Simulation summary

rVV10 gives Y2AlInBr8 [P-1] (remark: doubtful) a CBM effective mass of 0.95 m0.
r²SCAN gives RbK2NaCl4 [P2/m] a CBM effective mass of 0.44 m0.
HSEsol predicts that Ge5 S4 Te1 [C2/m] (remark: doubtful: the gap is so narrow that the bands may be inverted) has a CBM effective mass of 0.08 m0.
r²SCAN gives La3YIn4S12 [Pm] a CBM effective mass of 0.95 m0.
r2SCAN+rVV10 predicts that the calcium bismuth oxide Ca₂Bi₂O₇ [P1̄] has a CBM effective mass of 0.34 m0.
LDA gives the lithium silver molybdenum oxide LiAgMoO₄ [I4̄] (remark: doubtful) a CBM effective mass of 2.27 m0.
LDA gives Al2 At2 Se1 Te1 [P1̄] (remark: doubtful) a CBM effective mass of 0.37 m0.
HSE gives Pb3 S2 Se1 [P3̄m1] (remark: doubtful) a CBM effective mass of 0.16 m0.
AK13 predicts that Cs2MgI4 [I4/mmm] has a CBM effective mass of 0.74 m0.
r²SCAN predicts that IrSiSe [P21/c] has a CBM effective mass of 0.41 m0.
r²SCAN predicts that Ra3BaO4 [Cmmm] (remark: doubtful) has a CBM effective mass of 0.50 m0.
LDA predicts that the zirconium rhodium arsenide ZrRhAs [F4̄3m] has a CBM effective mass of 0.31 m0.